{"compound": "Y3Mg3IrCuAu", "space_group": "P-6", "method": "DFT (r2SCAN)", "Re(ε) at 633 nm": -7.1, "imaginary part of the relative permittivity at 633 nm": 19}
{"compound": "Pd3Au5", "space_group": "Cmmm", "method": "DFT (r2SCAN)", "Re(ε) at 633 nm": -6.2, "imaginary part of the relative permittivity at 633 nm": 16}
{"compound": "Hf6Ni2S", "space_group": "C2/m", "method": "DFT (r2SCAN)", "Re(ε) at 633 nm": 2.0, "imaginary part of the relative permittivity at 633 nm": 18}
{"compound": "LaMg9Zn3", "space_group": "C2/m", "method": "DFT (r2SCAN)", "Re(ε) at 633 nm": -23, "imaginary part of the relative permittivity at 633 nm": 23}
{"compound": "Cu3Ag2Al2", "space_group": "C2/m", "method": "DFT (r2SCAN)", "Re(ε) at 633 nm": -8.0, "imaginary part of the relative permittivity at 633 nm": 11}
{"compound": "Ca2CuGa7", "space_group": "P-4m2", "method": "DFT (r2SCAN)", "Re(ε) at 633 nm": 4.1, "imaginary part of the relative permittivity at 633 nm": 28}
{"compound": "r-TiAl2", "method": "DFT (r2SCAN)", "Re(ε) at 633 nm": 0.56, "imaginary part of the relative permittivity at 633 nm": 22}
{"compound": "ScNiIn5", "space_group": "P4/mmm", "method": "DFT (r2SCAN)", "Re(ε) at 633 nm": -3.5, "imaginary part of the relative permittivity at 633 nm": 30}
{"compound": "Zr3Ir4Ge2Si2", "space_group": "Immm", "method": "DFT (r2SCAN)", "Re(ε) at 633 nm": 7.5, "imaginary part of the relative permittivity at 633 nm": 19}
{"compound": "Ga6Al", "space_group": "P4/nbm", "method": "DFT (r2SCAN)", "Re(ε) at 633 nm": -48, "imaginary part of the relative permittivity at 633 nm": 36}
{"compound": "TaSe", "space_group": "R-3m", "method": "r2SCAN+rVV10", "Re(ε) at 633 nm": 16, "imaginary part of the relative permittivity at 633 nm": 13}
{"compound": "Pd7AuSb2", "space_group": "I4/mmm", "method": "DFT (r2SCAN)", "Re(ε) at 633 nm": -6.4, "imaginary part of the relative permittivity at 633 nm": 16}
{"compound": "Au5Al3", "space_group": "P4/mmm", "method": "DFT (r2SCAN)", "Re(ε) at 633 nm": -8.2, "imaginary part of the relative permittivity at 633 nm": 20}
{"compound": "Mn3Ir", "space_group": "P63/mmc", "method": "DFT (r2SCAN)", "Re(ε) at 633 nm": 3.1, "imaginary part of the relative permittivity at 633 nm": 24}
{"compound": "ErNi4B", "space_group": "P6/mmm", "method": "DFT (r2SCAN)", "Re(ε) at 633 nm": -5.5, "imaginary part of the relative permittivity at 633 nm": 27}
{"compound": "Mg5Rh6P", "space_group": "Immm", "method": "DFT (r2SCAN)", "Re(ε) at 633 nm": -5.0, "imaginary part of the relative permittivity at 633 nm": 17}
{"compound": "CaMgAuGa", "space_group": "C2/m", "method": "DFT (r2SCAN)", "Re(ε) at 633 nm": -7.6, "imaginary part of the relative permittivity at 633 nm": 15}
{"compound": "V5Fe4Ru", "space_group": "P4/mmm", "method": "DFT (r2SCAN)", "Re(ε) at 633 nm": 5.5, "imaginary part of the relative permittivity at 633 nm": 21}
{"compound": "Hf3Rh4Cu", "space_group": "Pmmm", "method": "DFT (r2SCAN)", "Re(ε) at 633 nm": 11, "imaginary part of the relative permittivity at 633 nm": 21}
{"compound": "D022-MgAl3", "method": "DFT (r2SCAN)", "Re(ε) at 633 nm": -47, "imaginary part of the relative permittivity at 633 nm": 44}
{"compound": "LaCo2Zn", "space_group": "R-3m", "method": "DFT (r2SCAN)", "Re(ε) at 633 nm": -5.0, "imaginary part of the relative permittivity at 633 nm": 18}
{"compound": "Ca2PdZn2", "space_group": "C2/c", "method": "DFT (r2SCAN)", "Re(ε) at 633 nm": -12, "imaginary part of the relative permittivity at 633 nm": 9.1}
{"compound": "VRh4Zn3", "space_group": "Pmmm", "method": "DFT (r2SCAN)", "Re(ε) at 633 nm": 1.1, "imaginary part of the relative permittivity at 633 nm": 34}
{"compound": "BaMgAgZn2", "space_group": "Imm2", "method": "DFT (r2SCAN)", "Re(ε) at 633 nm": -12, "imaginary part of the relative permittivity at 633 nm": 8.3}
{"compound": "MnCo2GaC", "space_group": "P4/mmm", "method": "DFT (r2SCAN)", "Re(ε) at 633 nm": 7.3, "imaginary part of the relative permittivity at 633 nm": 19}
{"compound": "Sc4Sb2AsTe", "space_group": "P2/m", "method": "DFT (r2SCAN)", "Re(ε) at 633 nm": 8.1, "imaginary part of the relative permittivity at 633 nm": 11}
{"compound": "HfZrCSb", "space_group": "P-6m2", "method": "DFT (r2SCAN)", "Re(ε) at 633 nm": -4.9, "imaginary part of the relative permittivity at 633 nm": 20}
{"compound": "V4W5Mo2", "space_group": "C2/m", "method": "DFT (r2SCAN)", "Re(ε) at 633 nm": -1.3, "imaginary part of the relative permittivity at 633 nm": 25}
{"compound": "Zr2TaIr3", "space_group": "Immm", "method": "DFT (r2SCAN)", "Re(ε) at 633 nm": 12, "imaginary part of the relative permittivity at 633 nm": 22}
{"compound": "Ti2NbZn", "space_group": "P4/mmm", "method": "DFT (r2SCAN)", "Re(ε) at 633 nm": 5.8, "imaginary part of the relative permittivity at 633 nm": 23}
{"compound": "Dy2Pt7In16", "space_group": "Cmmm", "method": "DFT (r2SCAN)", "Re(ε) at 633 nm": 0.10, "imaginary part of the relative permittivity at 633 nm": 23}
{"compound": "Na2Ca2Ta3O10", "space_group": "I4/mmm", "method": "DFT (r2SCAN)", "Re(ε) at 633 nm": 2.2, "imaginary part of the relative permittivity at 633 nm": 0.21}